First-principles data

formula & space group & case & functional & remark & result \\
\hline
Au2 Br3 I1 K6 & C2 & - & PBEsol & - & modulus of rigidity (Hill average) 6.76 GPa; aggregate Young's modulus Y (VRH) 17.41 GPa; isotropic Poisson ratio (VRH) 0.287; longitudinal acoustic velocity (polycrystalline average) 2.462 km s⁻¹; speed of sound (shear waves, polycrystal) 1.345 km s⁻¹ \\
Cu1 Mg4 Pd1 & I422 & - & PET-OMat-S (machine-learned potential) & - & lowest zone-center optical phonon frequency (negative if imaginary) 118.7 cm^-1 \\
ZrTiS6 & Pm & +3.6% shear strain between [010] and [001] & r2SCAN+D3(BJ) & - & mean NN distance 2.287 angstrom; minimum first-shell coordination distance d$_{min}$ of Zr 2.565 angstrom; maximum first-shell Zr–neighbour separation r$_{max}$ 2.707 angstrom \\
Mg2 Pd1 Sc1 & F$\bar{4}$3m & - & HSE06 & - & DOS within ~0.2 eV of E$_{F}$ 0.677 states/eV per atom; average v$_{F}$ 4.915 10⁵ m/s; modulus of rigidity (Hill average) 24.87 GPa; aggregate Young's modulus Y (VRH) 66.86 GPa; elastic constant C$_{11}$ 88.75 GPa; elastic constant C$_{12}$ 62.76 GPa \\
Cu1 Sc1 Se2 & P$\bar{4}$2$_{1}$m & - & PBEsol & doubtful & relative permittivity ε$_{r}$ (electronic contribution, averaged over directions) 13.05; long-wavelength refractive index n$_{∞}$ averaged over polarisation directions 3.612 \\
Al3 Cu1 Ni1 Pd1 Y3 & P$\bar{6}$ & - & PBEsol & without LO-TO splitting & highest phonon wavenumber at q = 0 (without LO–TO splitting) 298 cm^-1 \\
Ga4Pb & I4/m & on the lattice of Al4Pb & PET-OMat-S (machine-learned potential) & without LO-TO splitting & highest phonon wavenumber at q = 0 (without LO–TO splitting) 151 cm^-1 \\
Al2 S3 Y1 & P$\bar{3}$m1 & - & HSE06 & - & V/N 17.7 Å³ per atom \\
N1 Pt1 Sr2 Zn1 & P4/mmm & - & MACE-MPA-0 (machine-learned potential) & - & lowest zone-center optical phonon frequency (negative if imaginary) 24.02 cm^-1 \\
Cu2 In1 Rh3 & P4/mmm & in the unit cell of Rh$_{3}$Zn$_{2}$In & HSE12s & - & total magnetic moment per atom 0.38 μB per atom \\
Ge3 Ni4 Ti1 & Im$\bar{3}$m & - & optB86b-vdW & - & DOS within ~0.2 eV of E$_{F}$ 0.733 states/eV per atom \\
Ba2 Ge1 O6 Sn1 & P2$_{1}$ & - & r2SCAN+D3(BJ)-ATM & - & relative permittivity ε$_{r}$ (electronic contribution, averaged over directions) 3.263; long-wavelength refractive index n$_{∞}$ averaged over polarisation directions 1.806 \\
Cd5 S1 Se3 Te1 & R3m & uniaxially strained by -2.4% along [11$\bar{2}$0] & PBEsol & - & theoretical VBM–CBM gap 0.00 eV \\
Hg1 Mg2 Pb1 & Fm$\bar{3}$m & - & PBEsol & - & modulus of rigidity (Hill average) 16.59 GPa; aggregate Young's modulus Y (VRH) 44.72 GPa; elastic constant C$_{11}$ 78.08 GPa; elastic constant C$_{12}$ 34.24 GPa; elastic constant C$_{44}$ 13.76 GPa; isotropic Poisson ratio (VRH) 0.347 \\
Al1 Mg2 O6 Ta1 & Fm$\bar{3}$m & - & mTASK & doubtful & harmonic average of the effective mass of holes over crystal directions 1.290 m₀ \\
Nb1 Pt1 Ta1 & Fmmm & in the unit cell of TaNbCo & LDA & - & DOS within ~0.2 eV of E$_{F}$ 0.852 states/eV per atom \\